First-principles data

Q: What does rev-vdW-DF2//r2SCAN+rVV10 give for AlHMe2 adsorbed on Si(100)-(2×1), with one H on each dimer atom (coverage 0.85 per nm², reacted: 1 of its H on 1 Si, its Al on 1 Si, inserted into a surface bond, and in the surface 1 Si-Si bond opened) (remark: not checked against measurements; counts from the monomer, though the vapour can be largely dimers; other products may be lower)?
A: The E_ads for reactive adsorption from the gas phase (negative if exothermic) is -0.77 eV.